NbTa₂C₃ (P-62m, no. 189), (10-11) surface, 5.0 Å slab | DFT-r2SCAN (remark: doubtful: it includes the strain energy of another functional's geometry) | surface formation energy 2.2 J/m²
AlGa₂PAs₂ (P3m1, no. 156), (11-20) surface, 5.9 Å slab | PBEsol+D3 | calculated E_g^dir 0.470 eV
BiSbSe₂Te (R3m, no. 160), ultrathin sheet, layer number N = 1 | PET-OMat-S+D3(BJ) (machine-learned potential) | cleavage energy 0.4 J/m²
L21 Rh₂MnGe, (110) surface, 4.3 Å slab | DFT-PBEsol | net magnetic moment μ 1.1 μB/atom
WN2 (P-6m2), (11-20) surface, 7.2 Å film | DFT-PBEsol | surface formation energy 3.8 J/m²
SnPb₄MgSe₂S₄ (Pm, no. 6) | PET-OMAD-S (machine-learned potential) | average volume per atom 25 Å^3/atom
Ru₃YB₂ (P6/mmm, no. 191) | DFT-PBEsol | electronic density of states near the Fermi level (within about 0.4 eV) 0.665 states/eV per atom
Ge₂BiSbTe₅ (Cm, no. 8), (010) surface, 6.1 Å slab | MACE-MPA-0 (machine-learned potential) | surface formation energy 0.1 J/m²
Y₃LaO₆ (P3m1, no. 156), (11-20) surface, 3.7 Å slab | DFT-PBEsol | ionization energy 4.5 eV
ordered Sn₀.₅Ge₀.₅O₂ (Pmn2₁, no. 31) | DFT-HSE06 | calculated largest eigenvalue gap in the neighborhood of the Fermi level 2.504 eV | calculated energy of the lowest unoccupied state relative to the highest occupied state 2.504 eV
GaAl4P3As2 (Cm), neutral P-on-As antisite (next to 1 Al and 3 Ga), 30-atom cell | DFT-PBEsol | calculated largest eigenvalue gap in the neighborhood of the Fermi level 1.091 eV | calculated energy of the lowest unoccupied state relative to the highest occupied state 1.091 eV
GaAlO3 (Cm), neutral O vacancy (next to 3 Al), 30-atom cell, from the pure elements | DFT-PBEsol | formation enthalpy 6.6 eV
ReMo₃S₈ (Pmm2, no. 25) | DFT (LDA) (remark: doubtful: it includes the strain energy of another functional's geometry) | ΔE_f -0.9 eV per atom
InGaAlP3 (Imm2) | PET-OMat-S (machine-learned potential) | bulk modulus K 72 GPa
PaCl₅ (C2/c, no. 15), substitutional hafnium on the protactinium site, doped with 16.7% hafnium | rVV10 | net spin magnetisation per cell 1 Bohr magnetons | maximum spin magnetic moment on a single atom 0.373 Bohr magnetons
Sn₃Y (Pm-3m, no. 221) | r2SCAN+rVV10 | mean Fermi velocity ⟨v_F⟩ 7.968 10⁵ m/s